Simulation summary

crystal; symmetry; case; functional; remark; result
an O vacancy with added Cl near the interface of amorphous HfO2 on amorphous SiO2; -; 0.3 Å into the amorphous HfO2 from interface 1; HISS; "one site in one model; not checked against measurements"; "binding energy of Cl relative to a free Cl atom (positive if bound), charge state +1 before and after binding 4.34 eV; binding energy of Cl relative to a free Cl atom (positive if bound), charge state 0 before and after binding 1.72 eV; Cl binding energy with E_F at the conduction band edge of a-HfO2 (free-atom reference, positive = bound) 4.63 eV"
Mg in place of one Si atom in the top plane of the Si-terminated hexagonal MoSi2(10-11) surface; -; -; BEEF-vdW on rescaled rev-vdW-DF2 geometries; the same calculation in rev-vdW-DF2 missed its lab check on pure metals; "Mg-for-Si substitution energy vs. solid magnesium and silicon 0.21 eV; impurity segregation energy, E(this site) − E(same site type 4.5 Å deep) -1.16 eV"
clean β-Si3N4(0001) surface; -; "Hf atom (in C11H22HfN3; bonded to 3 N and 5 C, and to N of the surface) of reacted HfCp(NMe2)3 (split into C11H22HfN3 (on N and Si) and H (on N)), coverage 0.67 per nm²"; r²SCAN+rVV10; "the surface is metastable, as it has a lower form; other products may be lower"; "smallest bond length d(Hf–N) 2.09 Å; length of the longest hafnium–nitrogen bond 2.37 Å; smallest bond length d(Hf–C) 2.47 Å; length of the longest hafnium–carbon bond 2.53 Å; Hf–N bond length to the surface 2.34 Å; height along the surface normal, measured from the adsorbate-free slab's topmost heavy atom 2.3 Å"
gaseous OsH3; -; name: osmium trihydride; G0W0@ωB97X-D3(BJ)//ωB97X-D3(BJ); not checked against measurements; "E_B of occupied level 1 (numbered from the HOMO, degenerate levels grouped) 8.3 eV; E_B of occupied level 2 (numbered from the HOMO, degenerate levels grouped) 8.8 eV; E_B of occupied level 3 (numbered from the HOMO, degenerate levels grouped) 9.5 eV; E_B of occupied level 4 (numbered from the HOMO, degenerate levels grouped) 12.1 eV; E_B of occupied level 5 (numbered from the HOMO, degenerate levels grouped) 12.8 eV"
amorphous In-Ga-Zn-O (In:Ga:Zn = 2:3:1); -; O atom (neighbours Ga at 1.85 Å (which has 5 O), Ga at 1.87 Å (5 O), In at 2.21 Å (5 O)), defect-free, quenched sample 8; r2SCAN; "not checked against measurements; a learned potential made the glass"; initial-state O 1s core-level shift (CLS) from the mean O binding energy in the defect-free film -0.10 eV
zinc-blende AlAs; F-43m; migration of the Ge_Al–V_Al pair, path: the lowest for long-range travel, charge -2; DD-r²SCAN; not checked against measurements; "barrier height for migration 2.24 eV; pressure derivative of the migration barrier, dE_m/dP -0.2 Å3; strain derivative of the migration barrier for biaxial strain in the (001) plane (tensile positive), minimum over orientations -48 meV/%; maximum ∂E_m/∂ε_biax over orientations, (001) plane, tensile strain positive 99 meV/%; min. dE_m/dε over orientations (uniaxial stress ∥ [110], tensile ε > 0) -33 meV/%; max. dE_m/dε over orientations (uniaxial stress ∥ [110], tensile ε > 0) 56 meV/%"
the intermediate in the aqueous cleavage of the Si-O bond of Si(OH)2F-OSiH3 (a cluster model of SiO2) by F⁻; -; "4 further explicit waters, etchant at 1 mol/L, associative path; at this point: adduct"; B3LYP-D4/C-PCM; -; silicon–oxygen separation along the bond to the leaving group 1.665 Å
clean RuAl(110); -; ordered monolayer of the thiol C6H5F9S (R-SH → RS* + ½ H2, R = 1H,1H,2H,2H-perfluorohexyl), 3.19 molecules per nm², 2 per cell; BEEF-vdW on rev-vdW-DF2 geometries; "this kind of calculation missed its lab check; r2SCAN+rVV10's magnetism here may be an artefact; such changes were mostly too negative"; change in work function after coating (Δφ) 0.36 eV